Q: What does rigid-ion Morse (force field) give for alpha-cristobalite O2Si?
A: The structural energy difference relative to the P3121 form is 58.11 meV per atom.